compound & space group & case & theory & remark & result \\
\hline
Y adatom on free-standing DV-graphene with 4 rim C atoms exchanged for O & - & at the site where it adsorbs & r2SCAN+rVV10 & - & net Bader charge of Y 2.10 e; local magnetic moment on the Y atom from Hirshfeld partitioning 0.00 Bohr magnetons; net spin magnetization 0 Bohr magnetons; minimum Y–O distance 2.14 Å; minimum Y–C distance 2.39 Å \\
Ru & P63/mmc & Y on Ru's site at the coherent twin boundary on (10-11) & r2SCAN meta-GGA & - & Bader charge of Y at the tighter fault-plane site 1.41 e; distance from Y to its nearest atom, on the tighter site in the fault plane 2.642 Å; yttrium Bader net charge away from the fault (bulk-like site) 1.47 e; d$_{NN}$(Y) far from the fault 2.744 Å; relaxation volume far from the fault 10.0 Å3 \\
rhodium (Rh) & Fm$\bar{3}$m & Y on Rh's site at the coherent twin boundary on (111) & r2SCAN meta-GGA & - & yttrium Bader net charge at the nearest site to the fault plane 1.57 e; d$_{NN}$(Y), site closest to fault plane 2.75 Å; yttrium Bader net charge away from the fault (bulk-like site) 1.58 e; d$_{NN}$(Y) far from the fault 2.744 Å; relaxation volume far from the fault 9.4 Å3 \\
one Y atom on free-standing monolayer 1H-WS2 with a vacancy of one W and three of its S neighbours (cut from the upper face) & - & where it lands from above & r2SCAN+rVV10 & - & net Bader charge of Y 1.70 e; local magnetic moment on the Y atom from Hirshfeld partitioning 0.09 Bohr magnetons; net spin magnetization 1 Bohr magnetons; minimum Y–S distance 2.54 Å; minimum Y–W distance 3.03 Å \\
cubic yttrium oxide & Ia$\bar{3}$ & complex of an oxygen vacancy and a fluorine atom occupying an oxygen lattice site, net charge +1 e & r2SCAN meta-GGA & - & Bader partial charge q on one yttrium atom lying 1.7 Å from the defect center 1.38 e; Bader partial charge q on one yttrium atom lying 3.0 Å from the defect center 2.04 e; partial charge q from Bader analysis of one Y atom 3.1 Å away from the defect center, the lower in signed value of 2 types there 1.97 e; Y Bader charge averaged over 2 atoms of the type with the higher signed value among 2 types 3.1 Å from the defect center 2.21 e; Bader partial charge q on one oxygen atom lying 3.4 Å from the defect center -1.46 e; O Bader charge averaged over 3 atoms located 3.5 Å from the center of the defect -1.47 e \\
excess Y atom in non-crystalline Si$_{4}$O$_{5}$N$_{2}$ & - & charge state +2, ground-state site in each structural model, averaged over models & r2SCAN meta-GGA & a learned potential made the glass & net Bader charge of Y 2.28 e; net spin magnetization 1 Bohr magnetons \\
anatase (titanium dioxide) & - & complex of an yttrium atom occupying a titanium lattice site and a fluorine atom occupying an oxygen lattice site, charge 0, atom: Y with 5 O at 2.12 to 2.23 Å and 1 F at 2.25 Å, part of the defect & r2SCAN meta-GGA & - & ground-state q$_{Bader}$(Y) 2.25 e \\
one yttrium atom on an unsupported 1T-phase SnS$_{2}$ monolayer with one sulfur vacancy on the upper side & - & adsorption site on approach from below & r2SCAN+rVV10 & - & net Bader charge of Y 1.82 e; local magnetic moment on the Y atom from Hirshfeld partitioning 0.05 Bohr magnetons; net spin magnetization 1 Bohr magnetons; minimum Y–S distance 2.52 Å; minimum Y–Sn distance 3.03 Å \\
single Y atom on free-standing ML 1H-MoS$_{2}$ with one empty S column & - & at the site where it adsorbs & r2SCAN+rVV10 & - & net Bader charge of Y 1.60 e; local magnetic moment on the Y atom from Hirshfeld partitioning 0.24 Bohr magnetons; net spin magnetization 1 Bohr magnetons; minimum Y–Mo distance 2.88 Å; minimum Y–S distance 2.92 Å \\